r2SCAN+D3(BJ) gives Si substituting for Ga in Pt3GaO8 in R-3m (1 in 4) a density of states N(E) averaged over approximately EF ± 0.4 eV of 0.528 states/eV per atom.

DFT-HSE06 gives a substitutional phosphorus impurity at the boron site (PB) in Fe₇B₃ in P6₃mc, #186 (1 in 12) a density of states N(E) averaged over approximately EF ± 0.4 eV of 0.252 states/eV per atom, a spin polarisation of the electronic states near the Fermi level of -35.78 %, a net spin magnetic moment per cell of 68.47 μB and a largest local spin magnetic moment μ_spin of 2.806 μB.

HISS predicts that a substitutional beryllium impurity at the silicon site (BeSi) in Ta₂Si in I4/mcm, #140 (6.25% Be) has a density of states N(E) averaged over approximately EF ± 0.4 eV of 0.377 states/eV per atom.

HLE17 gives a neutral vacancy on the tantalum sublattice (VTa) (next to 2 C and 1 N) in Ta₄CN in C2/m, #12 (36-atom cell) a density of states N(E) averaged over approximately EF ± 0.4 eV of 0.395 states/eV per atom.

DFT-PBEsol predicts that a neutral vacancy on the cesium sublattice (VCs) in CsGaP in Immm, #71 (30-atom cell) has a density of states N(E) averaged over approximately EF ± 0.4 eV of 0.230 states/eV per atom.

DFT-PBEsol gives LiRhGa₂ in Fm3̄m, #225 a density of states N(E) averaged over approximately EF ± 0.4 eV of 0.385 states/eV per atom.

optB88-vdW predicts that LaCu₄Ga₆ in P6̄m2, #187 has a density of states N(E) averaged over approximately EF ± 0.4 eV of 0.324 states/eV per atom.

r2SCAN+SOC gives a substitutional indium impurity at the magnesium site (InMg) in CaMgCu in P2₁/c, #14 (1 in 8) a density of states N(E) averaged over approximately EF ± 0.4 eV of 0.523 states/eV per atom.